First-principles data

| formula | space group | theory | result |
|---|---|---|---|
| BaCrO4 | I41/a | r²SCAN | in-plane electron effective mass m*_ab 3.7 m_e; effective electron mass in the c direction 4.5 m_e |
| NaNpTiO5 | No. 15 | r²SCAN | electron mass 3° off the c-axis 1.6 m_e; electron effective mass at 3° from the normal to the bc plane 15 m_e; b-axis electron effective mass 23 m_e |
| K2NiP2O6 | No. 166 | r2SCAN+U | in-plane electron effective mass m*_ab 46 m_e; effective electron mass in the c direction 22 m_e |
| K4TlBr5 | I4/m | r2SCAN+rVV10 | in-plane electron effective mass m*_ab 46 m_e; effective electron mass in the c direction 0.19 m_e |
| KTP-type KSnO(AsO4) | - | r²SCAN | effective electron mass in the c direction 0.38 m_e; b-axis electron effective mass 0.42 m_e; electron effective mass along a 0.43 m_e |
| CaPb3Br8 | No. 166 | r2SCAN+rVV10 | in-plane electron effective mass m*_ab 0.44 m_e; effective electron mass in the c direction 26 m_e |
| Rb2PbIn2O6 | No. 12 | r²SCAN | b-axis electron effective mass 0.34 m_e; effective electron mass at 5° to the a direction 0.35 m_e; electron effective mass at 5° from the normal to the ab plane 0.53 m_e |
| BiCmO3 | No. 12 | r²SCAN | b-axis electron effective mass 0.43 m_e; electron effective mass along an axis tilted 11 degrees from [10−1] 0.46 m_e; electron effective mass along an axis tilted 30 degrees from [101] 0.72 m_e |